compound	space group	system	theory	remark	result
monoclinic GaSrH5	P21, No. 4	-	PBEsol	-	mean bond length between the Sr site and its 11 nearest neighbours 2.571 Å
tetragonal AlRh2Mg	P4/mmm, No. 123	-	r2SCAN	-	incompressibility 174 GPa
orthorhombic CuV3	Cmmm, No. 65	-	HSE06	doubtful: it includes the strain energy of another functional's geometry	E_f 0.02 eV per atom
orthorhombic NbSrNO2	Ima2, No. 46	-	HSE06	-	cell volume per atom 13.0 Å3/atom
In4Ga2As3Sb3	P3m1	+1% uniaxial strain along [1-100], other dimensions held	r2SCAN	-	elastic strain energy 0.818 meV atom⁻¹; axial stress under uniaxial loading (tensile positive) 0.867 GPa
monoclinic CdBeSe2	Cm, No. 8	P = 1 GPa	evGW@r2SCAN	-	calculated band gap 3.03 eV
cubic Nb2PbBaO6	Fm-3m, No. 225	P = 7.5 GPa	r2SCAN	-	cell volume per atom 13.1 Å3/atom
rhombohedral Ga2InB2As5	R3m, No. 160	P = 3 GPa	HSE06	-	calculated minimum direct band gap 0.286 eV
cubic MgAgAuY	F-43m, No. 216	-	HSE06	-	DOS near E_F (about ±0.2 eV) 0.548 states/eV per atom; average Fermi velocity 6.909 10⁵ m/s
monoclinic BaOCl	C2/m, No. 12	-	HSE06+D3	-	cell volume per atom 24.0 Å3/atom
tetragonal ZnInMg2Sr	I4mm, No. 107	using the SrMg2InSn cell parameters	LDA (VWN)	-	calculated band gap 0.00 eV
tetragonal NbRb2F4	I4/mmm, No. 139	-	PBEsol	-	lowest zone-centre optic mode frequency (negative when imaginary) 22.77 cm^-1
monoclinic MnC2N2SeS	Cm, No. 8	-	PBEsol+SOC	not the ground state	calculated band gap 0.68 eV
rhombohedral Al2Na5	R-3m, No. 166	-	PBEsol	-	cell volume per atom 26.4 Å3/atom
α-GaN	-	sheared by +6.75% between the [11-20] and [1-100] axes	LDA	-	elastic strain energy 17.96 meV atom⁻¹; τ 7.676 GPa
Hg4Se3Te	R3m	+1.2% biaxial strain in the (11-20) plane	PET-MAD-S 1.6 (machine-learned potential)	-	cell volume per atom 31.6 Å3/atom
Sc3Pt2Al	Immm	-	optB88-vdW	-	DOS near E_F (about ±0.4 eV) 0.634 states/eV per atom
Sr2Au3Ge	R-3m	+1.5% biaxial strain in the (0001) plane, other dimensions held	MACE-MPA-0 (machine-learned potential)	-	elastic strain energy 3.459 meV atom⁻¹; average of the two in-plane principal stresses (tension taken as positive) 1.528 GPa
orthorhombic Al2Ga3InN6	Pmm2, No. 25	-	PBEsol	-	electron effective mass 0.19 m_e
Y4MgAg	P4/mmm	-	AM05	-	E_f -0.10 eV per atom
orthorhombic Hf3CO2	Immm, No. 71	-1% (001) biaxial strain	PBEsol	-	lowest zone-centre optic mode frequency (negative when imaginary) 77.73 cm^-1
BaSrAu4Ag2Zn4	C2/m	at 3 GPa	HSE06	-	DOS near E_F (about ±0.4 eV) 0.300 states/eV per atom
orthorhombic Pb3SiO8	Immm, No. 71	-	r2SCAN	-	cell volume per atom 12.4 Å3/atom
In2Al3As2Sb3	R3m	-	PBEsol	-	cell volume per atom 28.7 Å3/atom
orthorhombic AgLaBaS3	Cmcm, No. 63	-	HSE06	-	lattice constant a 4.248 Å; length of lattice vector b 13.80 Å; lattice constant c 10.80 Å; density 5.041 g cm⁻³; mean NN distance 2.702 Å
orthorhombic IrY2Si	Amm2, No. 38	ε_[001] = -1%, uniaxial	r2SCAN	-	lattice constant a 3.964 Å; length of lattice vector b 4.201 Å; lattice constant c 10.53 Å; density 7.536 g cm⁻³; mean NN distance 2.721 Å; min. Ir–1NN distance 2.466 Å
trigonal AlGaBAs3	P3m1, No. 156	-3% (0001) biaxial strain	LC-ωPBE	-	calculated minimum direct band gap 6.226 eV
CoZnI3Br	P1	-	rVV10	without LO-TO splitting	highest phonon wavenumber at q = 0 (without LO–TO splitting) 226 cm^-1
tetragonal ZnAu3La4	P4/mmm, No. 123	P = 8 GPa	MS-PBEl	-	cell volume per atom 23.8 Å3/atom
tetragonal Al3Mn4Si	P4/mmm, No. 123	+0.75% (001) biaxial strain	LDA	-	total magnetic moment per atom 0.72 μB/atom
rhombohedral CaSr3N2F2	R-3m, No. 166	-	PET-MAD-S 1.6 (machine-learned potential)	-	cell volume per atom 18.2 Å3/atom
orthorhombic Mg4SeTe3	Pmn21, No. 31	-	r2SCAN	-	frequency of the highest optical mode at Γ in the computed cell 289.0 cm^-1